Relaxed structures from a DFT study of a Ge vacancy near the interface of SiO2 on Ge(001)

They can include metastable forms and reference structures, such as a clean host or a free molecule. Learned potentials proposed many of the starting structures, and made any amorphous part.

A periodic cell (Ge191H8O142Si60, charge -3, net moment 1 μB), relaxed in HSE06:
401
Lattice="11.3532 11.3532 0 -11.3532 11.3532 0 -0.0758 -0.4005 28.642" pbc="T T T"
O -0.024 5.709 0.384
O -5.727 11.226 0.39
O 5.643 11.22 0.386
O -0.04 17.092 0.398
Ge -1.519 10.118 0.661
Ge 9.826 10.124 0.671
Ge -4.422 6.873 0.809
Ge -4.421 18.233 0.805
Ge -1.072 4.388 0.913
Ge -1.08 15.756 0.906
Ge 3.641 3.695 1.069
Ge -6.856 10.06 1.076
Ge 4.511 10.055 1.071
Ge -4.679 12.477 1.072
Ge 6.689 12.474 1.064
Ge -9.367 13.208 1.123
Ge 1.994 13.209 1.105
Ge 3.646 15.052 1.057
Ge 1.138 6.794 1.157
Ge 1.133 18.163 1.173
Ge -2.921 5.482 2.177
Ge -0.187 8.581 2.176
Ge -2.931 16.832 2.176
Ge -0.181 19.959 2.199
Ge 0.056 2.752 2.339
Ge -5.708 8.34 2.332
Ge 5.65 8.338 2.337
Ge -2.921 11.279 2.286
Ge 8.445 11.292 2.304
Ge 0.049 14.096 2.309
Ge -8.513 11.309 2.402
Ge 2.84 11.3 2.378
Ge -5.907 14.091 2.402
Ge 5.46 14.096 2.383
Ge 2.712 16.826 2.442
Ge 2.711 5.472 2.453
Ge -1.538 7.027 3.608
Ge -1.552 18.393 3.598
Ge 4.187 6.949 3.739
Ge -4.269 9.781 3.735
Ge 1.328 9.842 3.661
Ge 7.095 9.781 3.733
Ge -1.469 12.691 3.672
Ge 9.892 12.703 3.7
Ge -4.348 15.489 3.685
Ge 7.028 15.477 3.68
Ge 4.174 18.311 3.731
Ge 1.308 21.248 3.706
Ge 1.316 4.137 3.924
Ge 4.215 12.63 3.887
Ge -7.164 12.651 3.923
Ge 1.316 15.477 3.893
Ge 2.716 8.383 5.106
Ge -0.072 11.247 5.11
Ge -2.919 14.076 5.107
Ge 8.47 14.105 5.139
Ge 5.621 16.903 5.125
Ge -0.145 16.984 5.123
Ge 2.73 19.774 5.101
Ge -0.044 -0.016 5.2
Ge -0.141 5.647 5.163
Ge -2.888 8.368 5.152
Ge -5.702 11.192 5.192
Ge 5.662 11.187 5.194
Ge -5.751 16.887 5.164
Ge -2.875 19.732 5.165
Ge 2.768 2.732 5.312
Ge 2.765 14.049 5.253
Ge 7.024 6.971 6.55
Ge -1.461 9.798 6.548
Ge 4.173 9.77 6.536
Ge -1.533 15.53 6.535
Ge 1.319 18.359 6.549
Ge -1.471 4.155 6.601
Ge 1.4 6.927 6.604
Ge -4.342 6.97 6.554
Ge -7.209 9.818 6.561
Ge 9.892 9.835 6.551
Ge 1.326 12.623 6.594
Ge 7.078 12.644 6.563
Ge -4.309 12.655 6.577
Ge 4.216 15.49 6.584
Ge 1.285 1.433 6.746
Ge 4.144 4.223 6.676
Ge -5.777 8.384 7.943
Ge -0.097 14.093 7.942
Ge -2.924 5.569 7.97
Ge 5.577 8.348 7.965
Ge -0.067 8.359 7.968
Ge -2.896 11.211 7.959
Ge 2.753 11.184 7.975
Ge 8.487 11.243 7.995
Ge -8.593 11.27 8.001
Ge -5.774 14.058 7.987
Ge 5.634 14.055 7.988
Ge -2.938 16.905 7.995
Ge 2.76 16.919 7.956
Ge -0.065 19.776 8.005
Ge 2.491 5.318 8.217
Ge 0.075 3.076 8.272
Ge -1.429 1.381 9.316
Ge 4.127 6.882 9.289
Ge 7.007 9.795 9.342
Ge -1.447 6.899 9.417
Ge -4.349 9.791 9.359
Ge 1.342 9.773 9.405
Ge -10.013 9.855 9.421
Ge 4.187 12.611 9.371
Ge -1.488 12.655 9.355
Ge -4.349 15.476 9.406
Ge 1.345 15.48 9.373
Ge 7.053 15.475 9.405
Ge -1.504 18.33 9.398
Ge 4.182 18.323 9.381
Ge -7.227 12.703 9.462
Ge 0.113 5.224 10.458
Ge 2.504 2.925 10.551
Ge -0.086 -0.031 10.81
Ge 5.545 5.531 10.796
Ge 2.795 8.325 10.758
Ge -8.575 8.406 10.783
Ge -2.926 8.365 10.762
Ge 8.403 8.402 10.804
Ge -5.77 11.212 10.777
Ge -0.081 11.249 10.779
Ge 5.588 11.173 10.797
Ge -2.908 14.038 10.785
Ge 2.763 14.03 10.788
Ge 8.461 14.011 10.802
Ge -0.067 16.897 10.802
Ge 5.599 16.885 10.793
Ge 1.346 6.822 12.025
Ge -1.4 4.08 12.121
Ge -7.217 15.349 12.113
Ge 1.427 1.348 12.19
Ge -4.35 6.969 12.215
Ge 6.972 6.959 12.204
Ge -7.174 9.803 12.239
Ge -1.545 9.843 12.153
Ge 4.156 9.757 12.217
Ge 9.811 9.891 12.163
Ge -4.314 12.587 12.183
Ge 1.341 12.628 12.24
Ge 7.023 12.59 12.181
Ge -1.471 15.426 12.201
Ge 4.197 15.437 12.196
Ge 1.373 18.34 12.179
Ge -0.055 8.384 13.386
Ge -2.882 5.473 13.495
Ge 2.795 5.485 13.516
Ge -2.93 16.853 13.546
Ge -0.074 19.843 13.488
Ge -5.731 13.994 13.568
Ge 5.624 13.977 13.6
Ge 2.782 16.874 13.574
Ge -0.069 2.651 13.659
Ge -5.793 8.368 13.675
Ge 5.553 8.36 13.68
Ge -8.636 11.195 13.658
Ge -2.949 11.205 13.681
Ge 2.728 11.159 13.656
Ge 8.386 11.222 13.698
Ge -0.074 14.024 13.693
Ge -1.431 6.95 14.769
Ge -1.442 18.325 14.791
Ge -4.269 4.059 14.952
Ge 1.319 4.193 15.011
Ge 4.11 6.908 15.046
Ge 1.304 9.682 15.024
Ge -7.182 12.614 15.017
Ge 4.154 12.596 15.031
Ge -4.289 15.393 14.976
Ge -1.505 1.26 15.136
Ge -4.393 9.772 15.121
Ge 6.953 9.767 15.126
Ge -1.504 12.594 15.135
Ge 1.316 15.555 15.05
Ge 4.126 18.291 15.08
Ge 1.335 21.096 15.098
Ge 0.372 6.146 16.176
Ge -2.667 8.428 16.221
Ge 0.361 17.52 16.192
Ge -2.67 19.799 16.25
Ge 3.029 3.005 16.272
Ge 5.465 5.284 16.312
Ge 2.226 7.823 16.302
Ge 3.026 14.342 16.288
Ge 5.478 16.636 16.301
Ge 2.224 19.189 16.333
Ge -2.571 3.05 16.393
Ge -2.556 14.396 16.389
Ge -0.353 10.851 16.466
Ge 10.992 10.886 16.493
Ge -5.824 11.246 16.515
Ge 5.524 11.23 16.526
H -1.46 15.458 16.539
H -1.489 4.123 16.556
O -1.484 9.56 16.846
O 4.239 15.501 16.849
O 4.222 4.165 16.889
O -1.466 20.917 16.856
O -4.734 12.346 17.375
O 6.619 12.329 17.377
O -3.113 7.589 17.706
O -3.109 18.971 17.741
O 2.422 2.344 17.82
O -4.957 5.666 17.787
O -0.468 6.04 17.76
H 2.515 8.186 17.759
O -6.745 10.438 17.83
O 2.439 13.702 17.847
O -4.949 17.043 17.782
O -0.485 17.401 17.766
H 2.521 19.501 17.8
O 4.597 10.447 17.85
O -3.013 2.736 18.095
O -5.656 8.09 18.133
O 5.698 8.108 18.148
O -2.955 14.05 18.093
O -0.067 -0.033 18.203
O -0.047 11.285 18.177
Si -4.437 7.055 18.428
Si 6.914 7.072 18.443
Si -4.282 13.29 18.601
Si 7.038 13.29 18.603
O 1.325 4.548 18.756
O 1.218 15.826 18.792
Si -6.176 9.39 18.924
Si 5.17 9.402 18.945
O -5.419 14.347 19.009
O 5.856 14.297 19.009
Si 2.235 3.274 19.114
Si 2.239 14.638 19.137
Si 0.18 5.6 19.161
Si 0.131 16.944 19.175
O -2.386 10.567 19.352
O 8.961 10.567 19.364
Si -0.783 10.736 19.508
Si 10.563 10.731 19.524
O 3.58 15.371 19.627
O 3.598 3.879 19.698
O -4.934 9.999 19.731
O 6.406 10.018 19.759
O 0.832 6.893 19.891
O -0.268 9.27 19.94
O 0.822 18.221 19.899
O -0.268 20.606 19.909
O -4.089 6.995 20.032
O -7.283 8.907 19.983
O 4.065 8.906 19.999
O -4.037 12.451 19.955
O 7.318 12.463 19.959
O -4.095 18.36 20.049
O -0.903 4.904 20.124
Si 5.061 15.086 20.14
O -0.993 16.306 20.127
Si -3.706 10.899 20.202
Si 7.644 10.912 20.216
Si -6.242 15.082 20.155
O 1.592 2.427 20.334
O 1.72 13.752 20.388
O 5.649 16.516 20.515
O -5.754 16.564 20.49
O -0.49 11.774 20.716
O -0.488 0.377 20.763
Si 0.522 8.192 20.796
Si 0.517 19.538 20.783
O -1.765 2.64 21.222
Si -4.43 5.873 21.154
O -1.802 14.007 21.205
Si -4.474 17.242 21.162
Si -1.728 4.252 21.334
O -3.224 4.82 21.29
O 1.881 8.886 21.341
Si -1.787 15.617 21.336
O -3.294 16.159 21.311
O 1.88 20.232 21.316
Si -7.933 8.407 21.361
Si 3.42 8.411 21.381
O 3.395 6.787 21.512
O 3.396 18.136 21.488
O -6.18 14.322 21.586
O 5.02 14.289 21.55
O -3.498 10.64 21.777
O 7.873 10.654 21.788
Si -0.881 1.452 21.889
Si 1.64 2.906 21.88
O 1.706 4.551 21.852
Si -0.908 12.82 21.859
Si 1.642 14.262 21.922
O 1.704 15.907 21.853
O -0.256 7.67 22.125
O -0.265 19.04 22.119
Si 2.697 5.69 22.488
Si 2.694 17.055 22.478
O 0.398 2.163 22.572
O -4.823 6.398 22.647
O -7.151 9.085 22.605
O 4.207 9.097 22.619
O 0.359 13.538 22.55
O -1.009 4.608 22.745
O 6.491 6.409 22.657
O -8.436 13.774 22.722
O -1.048 15.97 22.737
O 2.856 13.807 22.87
Si -7.072 14.616 22.903
Si 4.244 14.629 22.928
O -1.677 12.028 23.042
Si -3.162 11.418 23.149
O 9.691 12.035 23.079
O 3.897 4.823 23.157
Si 8.204 11.427 23.163
O 3.895 16.2 23.16
O -4.165 12.657 23.398
O 7.197 12.668 23.391
O 1.797 6.566 23.508
O 1.794 17.939 23.49
Si 0.4 7.399 23.586
O -6.473 11.495 23.572
O 4.874 11.523 23.565
Si 0.393 18.764 23.578
Si -6.982 10.007 23.924
Si 4.365 10.036 23.927
O -2.992 5.366 24.147
O 5.139 14.1 24.137
Si -1.411 5.152 24.206
Si -4.263 6.331 24.175
Si -5.538 12.627 24.24
Si 5.823 12.647 24.229
O -6.252 14.066 24.156
Si -1.432 16.519 24.2
O -3.01 16.751 24.15
Si -4.291 17.701 24.182
O 0.657 8.839 24.254
O 0.65 20.199 24.256
O -3.361 10.372 24.357
O 7.988 10.385 24.371
O -0.633 6.54 24.472
O -0.635 17.898 24.462
O -3.791 7.816 24.555
O 7.526 7.835 24.56
O -8.421 10.181 24.614
O 2.92 10.21 24.606
O -5.834 9.388 24.893
O 5.505 9.43 24.913
Si -4.234 9.252 25.126
Si 7.104 9.273 25.139
Si -9.701 9.512 25.321
Si 1.653 9.518 25.315
O -1.116 4.135 25.427
O -5.199 5.74 25.378
O -1.136 15.495 25.415
O -5.218 17.099 25.386
O -5.241 12.367 25.811
O 6.111 12.381 25.801
O -3.044 13.796 26.092
O 8.313 13.802 26.083
O -10.528 10.599 26.193
O 0.812 10.594 26.189
O 2.241 8.348 26.258
O 2.22 19.687 26.268
Si -2.138 3.693 26.609
Si -2.148 15.05 26.603
H -1.7 19.322 26.645
H -1.71 7.931 26.65
O -3.827 9.313 26.693
O 7.519 9.325 26.706
Si -4.805 4.993 26.788
Si -4.473 13.421 26.776
Si 6.888 13.424 26.771
O -5.34 14.807 26.824
O 6.023 14.81 26.832
Si -4.818 16.345 26.791
O -3.176 4.922 26.927
O -3.19 16.273 26.924
Si -2.699 8.528 27.575
Si 8.652 8.535 27.577
Si -10.552 10.875 27.798
Si 0.805 10.876 27.793
Si 2.445 8.369 27.857
Si 2.435 19.723 27.864
O -1.409 3.253 27.964
O -1.4 14.625 27.954
O 5.939 5.749 28.093
O -5.406 5.759 28.083
O -9.704 12.214 28.088
O 1.652 12.219 28.07
O -7.421 8.82 28.23
O 3.943 8.806 28.233
O -4.175 12.846 28.232
O 7.191 12.835 28.22
H 3.918 3.639 28.27
H 3.916 15.013 28.26
O 2.041 6.932 28.421
O 2.048 18.287 28.441
O -9.903 9.528 28.472
O 1.465 9.533 28.464
O -0.624 11.023 28.519
O 10.718 11.019 28.51
O -3.324 18.767 28.528
O -3.332 7.439 28.558

A periodic cell (Ge191H8O142Si60, charge -4), relaxed in HSE06:
401
Lattice="11.3532 11.3532 0 -11.3532 11.3532 0 -0.0758 -0.4005 28.642" pbc="T T T"
O -0.021 5.693 0.38
O -5.719 11.213 0.382
O 5.631 11.211 0.378
O -0.017 17.049 0.371
Ge -1.52 10.102 0.672
Ge 9.828 10.104 0.67
Ge -4.415 6.862 0.809
Ge -4.42 18.222 0.81
Ge -1.07 4.374 0.912
Ge -1.074 15.733 0.901
Ge 3.642 3.681 1.069
Ge -6.848 10.048 1.072
Ge 4.509 10.041 1.073
Ge -4.672 12.464 1.068
Ge 6.685 12.457 1.063
Ge -9.366 13.194 1.125
Ge 1.994 13.192 1.115
Ge 3.646 15.032 1.058
Ge 1.139 6.778 1.158
Ge 1.138 18.136 1.152
Ge -2.917 5.471 2.178
Ge -0.184 8.565 2.182
Ge -2.923 16.817 2.171
Ge -0.177 19.925 2.179
Ge 0.056 2.737 2.339
Ge -5.698 8.332 2.332
Ge 5.646 8.325 2.342
Ge -2.917 11.269 2.292
Ge 8.442 11.275 2.297
Ge 0.05 14.082 2.317
Ge -8.506 11.291 2.395
Ge 2.841 11.283 2.387
Ge -5.9 14.077 2.394
Ge 5.462 14.083 2.382
Ge 2.721 16.815 2.437
Ge 2.712 5.457 2.455
Ge -1.532 7.011 3.614
Ge -1.551 18.38 3.597
Ge 4.183 6.937 3.744
Ge -4.261 9.77 3.743
Ge 1.329 9.824 3.673
Ge 7.093 9.769 3.735
Ge -1.467 12.681 3.681
Ge 9.888 12.683 3.693
Ge -4.345 15.479 3.681
Ge 7.034 15.46 3.679
Ge 4.188 18.295 3.732
Ge 1.314 21.209 3.676
Ge 1.319 4.12 3.927
Ge -7.156 12.637 3.913
Ge 4.218 12.619 3.889
Ge 1.321 15.471 3.892
Ge 2.711 8.36 5.125
Ge -0.069 11.236 5.119
Ge -2.919 14.068 5.11
Ge 8.479 14.098 5.138
Ge 5.641 16.894 5.13
Ge -0.141 16.976 5.124
Ge 2.74 19.759 5.094
Ge -0.144 5.622 5.17
Ge -2.878 8.356 5.158
Ge -5.697 11.182 5.191
Ge 5.663 11.176 5.199
Ge 11.314 11.286 5.154
Ge -5.758 16.866 5.162
Ge -2.881 19.715 5.167
Ge -8.588 14.048 5.305
Ge 2.771 14.045 5.254
Ge 4.171 9.761 6.54
Ge 9.888 9.824 6.542
Ge -1.534 15.526 6.536
Ge 1.324 18.354 6.547
Ge -1.438 4.105 6.615
Ge -4.31 6.947 6.57
Ge 1.389 6.902 6.623
Ge 7.009 6.96 6.55
Ge -7.198 9.801 6.56
Ge -1.454 9.787 6.56
Ge -4.309 12.649 6.58
Ge 1.33 12.62 6.596
Ge 7.086 12.634 6.561
Ge 4.227 15.485 6.585
Ge 1.254 1.371 6.689
Ge 4.127 4.207 6.67
Ge -5.757 8.374 7.941
Ge -0.095 14.091 7.943
Ge -2.87 5.556 7.987
Ge -0.07 8.345 7.99
Ge 5.561 8.335 7.978
Ge -2.895 11.207 7.961
Ge 2.757 11.183 7.981
Ge 8.501 11.244 8
Ge -8.595 11.263 7.973
Ge -5.783 14.052 7.981
Ge 5.65 14.054 7.99
Ge -2.944 16.902 7.995
Ge 2.769 16.917 7.955
Ge -0.063 19.774 8
Ge 0.2 3.05 8.236
Ge 2.466 5.269 8.238
Ge -1.389 1.405 9.274
Ge 4.096 6.873 9.298
Ge 7.007 9.794 9.332
Ge -4.277 4.123 9.404
Ge -4.35 9.796 9.368
Ge 1.347 9.773 9.411
Ge -10.008 9.858 9.413
Ge 4.197 12.615 9.37
Ge -1.49 12.656 9.357
Ge -4.362 15.477 9.403
Ge 1.35 15.48 9.371
Ge -1.506 18.33 9.393
Ge 4.193 18.323 9.379
Ge -1.408 6.879 9.476
Ge -7.256 12.714 9.452
Ge 2.471 2.972 10.518
Ge 0.246 5.242 10.483
Ge -0.084 -0.019 10.793
Ge -2.837 2.682 10.79
Ge 5.537 5.54 10.797
Ge 2.789 8.333 10.785
Ge -8.569 8.41 10.777
Ge -2.915 8.371 10.76
Ge 8.403 8.408 10.799
Ge -5.788 11.226 10.761
Ge 5.607 11.186 10.798
Ge -0.08 11.253 10.782
Ge -2.916 14.042 10.782
Ge 2.77 14.034 10.789
Ge -0.066 16.899 10.798
Ge 5.617 16.89 10.789
Ge 4.109 4.021 12.107
Ge -1.365 4.143 12.111
Ge 1.306 6.889 12.082
Ge 9.818 9.9 12.15
Ge 1.42 1.375 12.173
Ge -4.343 6.982 12.218
Ge 6.97 6.968 12.199
Ge -7.174 9.814 12.236
Ge 4.165 9.777 12.216
Ge -1.551 9.86 12.165
Ge -4.334 12.6 12.178
Ge 1.343 12.635 12.241
Ge 7.057 12.614 12.161
Ge -1.475 15.431 12.197
Ge 4.209 15.445 12.19
Ge 1.376 18.345 12.171
Ge -0.048 8.45 13.436
Ge -2.877 5.484 13.498
Ge 2.788 5.527 13.521
Ge -2.932 16.863 13.539
Ge -0.072 19.851 13.478
Ge -0.073 2.678 13.65
Ge -8.639 11.218 13.643
Ge -5.751 14.018 13.555
Ge 5.649 13.992 13.588
Ge 2.789 16.881 13.566
Ge -5.79 8.38 13.671
Ge 5.556 8.373 13.68
Ge -2.963 11.226 13.676
Ge 2.738 11.178 13.663
Ge 8.397 11.233 13.688
Ge -0.077 14.032 13.692
Ge -1.433 6.976 14.773
Ge -1.441 18.334 14.782
Ge -4.267 4.079 14.96
Ge 1.324 4.211 15.008
Ge -7.183 12.629 15.014
Ge 4.173 12.62 15.02
Ge -4.3 15.41 14.966
Ge 1.32 15.565 15.041
Ge -1.493 1.271 15.126
Ge 4.113 6.928 15.056
Ge 1.313 9.733 15.065
Ge -4.39 9.781 15.124
Ge 6.963 9.78 15.118
Ge -1.516 12.609 15.137
Ge 4.129 18.302 15.076
Ge 1.337 21.111 15.085
Ge 0.372 6.163 16.171
Ge -2.657 8.447 16.235
Ge 0.363 17.53 16.183
Ge -2.666 19.807 16.244
Ge 3.03 3.02 16.269
Ge 5.464 5.302 16.312
Ge 2.225 7.845 16.31
Ge 3.037 14.361 16.279
Ge 5.476 16.649 16.308
Ge 2.223 19.202 16.321
Ge -2.562 3.058 16.385
Ge -2.569 14.418 16.38
Ge -0.352 10.888 16.486
Ge 10.992 10.891 16.485
Ge 5.53 11.241 16.517
Ge -5.827 11.255 16.511
H -1.477 15.483 16.534
H -1.481 4.131 16.553
O 4.226 4.176 16.89
O -1.464 9.573 16.855
O 4.227 15.53 16.875
O -1.457 20.917 16.858
O -4.724 12.333 17.385
O 6.62 12.333 17.386
O -3.107 7.62 17.729
O -3.105 18.974 17.737
O 2.432 2.353 17.822
O -4.956 5.696 17.79
O -0.47 6.053 17.758
H 2.513 8.185 17.774
O -6.755 10.456 17.832
O 4.596 10.453 17.837
O 2.436 13.707 17.832
O -4.949 17.048 17.788
O -0.481 17.404 17.762
H 2.516 19.515 17.79
O -2.99 2.731 18.091
O -5.648 8.121 18.148
O 5.707 8.12 18.147
O -2.975 14.08 18.088
O -0.072 -0.035 18.203
O -0.077 11.325 18.204
Si -4.434 7.081 18.437
Si 6.918 7.078 18.44
Si -4.285 13.296 18.599
Si 7.056 13.297 18.601
O 1.294 4.531 18.768
O 1.268 15.868 18.773
Si -6.19 9.415 18.932
Si 5.164 9.41 18.936
O -5.447 14.326 19.01
O 5.888 14.322 19.007
Si 2.235 3.279 19.115
Si 2.236 14.638 19.123
Si 0.164 5.603 19.159
Si 0.149 16.952 19.165
O -2.405 10.544 19.365
O 8.947 10.559 19.358
Si -0.804 10.734 19.519
Si 10.55 10.733 19.518
O 3.588 3.919 19.689
O 3.585 15.313 19.669
O -4.972 10.04 19.767
O 6.383 10.038 19.767
O 0.827 6.887 19.897
O -0.268 9.268 19.928
O 0.819 18.234 19.899
O -0.281 20.614 19.925
O -4.094 7.013 20.045
O -7.303 8.915 19.98
O 4.054 8.907 19.985
O -4.012 12.47 19.958
O 7.329 12.472 19.96
O -4.096 18.368 20.049
O -0.933 4.926 20.121
Si 5.086 15.087 20.147
O -0.954 16.282 20.122
Si -3.716 10.913 20.214
Si 7.637 10.916 20.212
Si -6.256 15.081 20.151
O 1.619 2.416 20.341
O 1.651 13.766 20.355
O -5.735 16.549 20.495
O 5.63 16.54 20.508
O -0.518 11.75 20.75
O -0.511 0.388 20.753
Si 0.516 8.192 20.792
Si 0.509 19.543 20.79
O -1.781 2.651 21.214
Si -4.447 5.887 21.158
O -1.796 14.006 21.219
Si -4.46 17.242 21.159
Si -1.748 4.263 21.33
O -3.248 4.824 21.295
O 1.876 8.882 21.338
Si -1.765 15.617 21.333
O -3.265 16.175 21.301
O 1.871 20.235 21.33
Si -7.941 8.411 21.361
Si 3.416 8.408 21.368
O 3.392 6.783 21.497
O 3.388 18.139 21.488
O -6.218 14.312 21.579
O 5.094 14.301 21.566
O 1.698 4.55 21.847
O -3.493 10.656 21.787
O 7.868 10.656 21.784
O 1.697 15.906 21.847
Si -0.9 1.462 21.879
Si 1.633 2.905 21.882
Si -0.91 12.818 21.879
Si 1.632 14.262 21.895
O -0.267 7.678 22.123
O -0.27 19.033 22.125
Si 2.69 5.691 22.477
Si 2.69 17.05 22.473
O 0.38 2.17 22.561
O -7.154 9.086 22.604
O 4.207 9.088 22.607
O 0.369 13.53 22.558
O -1.025 4.613 22.74
O -4.838 6.404 22.655
O 6.499 6.4 22.657
O -1.033 15.972 22.738
O -8.458 13.78 22.753
O 2.878 13.792 22.793
Si -7.088 14.618 22.906
Si 4.256 14.623 22.911
O -1.681 12.045 23.074
O 9.676 12.046 23.074
O 3.891 16.189 23.148
O 3.889 4.828 23.152
Si -3.165 11.429 23.163
Si 8.193 11.43 23.16
O -4.173 12.666 23.401
O 7.183 12.666 23.393
O 1.791 6.57 23.495
O 1.793 17.93 23.492
Si 0.393 7.4 23.582
O -6.481 11.501 23.565
O 4.869 11.509 23.563
Si 0.393 18.756 23.582
Si -6.988 10.012 23.92
Si 4.364 10.019 23.92
O -3 5.376 24.149
O 5.108 14.082 24.147
O -3.003 16.742 24.148
Si -1.421 5.152 24.204
Si -4.274 6.336 24.183
Si -5.548 12.632 24.239
Si 5.81 12.637 24.233
O -6.258 14.073 24.155
Si -1.425 16.511 24.203
Si -4.284 17.693 24.182
O 0.651 8.835 24.257
O 0.65 20.192 24.256
O -3.371 10.379 24.366
O 7.984 10.382 24.364
O -0.635 6.537 24.47
O -0.631 17.89 24.471
O -3.805 7.822 24.564
O 7.535 7.828 24.557
O -8.43 10.188 24.606
O 2.92 10.192 24.6
O -5.844 9.398 24.896
O 5.506 9.412 24.902
Si -4.245 9.259 25.135
Si 7.106 9.266 25.134
Si -9.701 9.508 25.319
Si 1.652 9.508 25.317
O -1.126 4.129 25.42
O -5.206 5.738 25.385
O -1.133 15.481 25.414
O -5.21 17.092 25.388
O -5.254 12.365 25.809
O 6.104 12.369 25.802
O -3.049 13.787 26.08
O 8.309 13.789 26.081
O -10.532 10.588 26.193
O 0.818 10.588 26.189
O 2.239 8.336 26.257
O 2.234 19.685 26.258
Si -2.143 3.682 26.606
H -1.71 7.961 26.639
Si -2.148 15.034 26.601
H -1.711 19.308 26.636
O -3.837 9.322 26.701
O 7.519 9.322 26.7
Si -4.811 4.983 26.792
Si -4.474 13.412 26.773
Si 6.883 13.413 26.77
O -5.338 14.799 26.824
O 6.018 14.799 26.823
Si -4.814 16.336 26.793
O -3.183 4.909 26.924
O -3.185 16.26 26.924
Si -2.704 8.53 27.576
Si 8.65 8.528 27.574
Si -10.549 10.862 27.8
Si 0.803 10.862 27.796
Si 2.441 8.354 27.857
O -1.406 14.596 27.95
Si 2.444 19.709 27.857
O -1.409 3.244 27.958
O -5.412 5.737 28.092
O 5.941 5.737 28.095
O -9.702 12.201 28.086
O 1.648 12.205 28.078
O -7.413 8.8 28.228
O 3.94 8.791 28.233
O -4.167 12.83 28.223
O 7.185 12.825 28.218
H 3.91 3.624 28.267
H 3.908 14.985 28.257
O 2.036 6.917 28.416
O 2.05 18.27 28.42
O -3.336 7.407 28.518
O -9.895 9.513 28.465
O 1.462 9.518 28.463
O -0.631 11.004 28.511
O 10.722 11.001 28.512
O -3.336 18.761 28.519
